Calculated properties

At the DFT-HSE06 level, rhombohedral Cd5SeS4 (space group R3m) (remark: or more) shows a largest eigenvalue of the HSE06 hole effective mass tensor of 50 m0.